Computed values

- triclinic Zn2(SO3)(SO4) (space group P-1, no. 2): r2SCAN meta-GGA electron effective mass m* 0.77 m0
- Sr16Co2Fe6Mo8O45 (space group P1): r2SCAN+U formation enthalpy -2.47 eV atom⁻¹
- monoclinic LaCuF5 (space group C2/c, no. 15): r2SCAN meta-GGA electron effective mass m* 23.00 m0
- tetragonal Nb5Al3 (space group I4/mcm, no. 140): r2SCAN meta-GGA incompressibility 164 GPa
- monoclinic Y3Cu4Al2 (space group C2/m, no. 12): r2SCAN meta-GGA reflectivity at 450 nm 43 %, reflectivity at 550 nm 58 %, reflectivity at 633 nm 64 %, reflectivity at 650 nm 66 %
- monoclinic PdAu2Zn6 (space group C2/m, no. 12): r2SCAN meta-GGA width of the photon-energy range with hyperbolic dispersion 0.00 eV, mean imaginary part of the interband dielectric function from 800 to 2500 nm 34
- orthorhombic Zr6IrC4 (space group Cmcm, no. 63): r2SCAN meta-GGA imaginary part of the interband dielectric function at 3 eV 13, imaginary part of the interband dielectric function at 5 eV 10
- cubic Ca6Sn2NSe (space group Fm-3m, no. 225): r2SCAN+rVV10 density of electronic states at ε_F 0.58 per eV per atom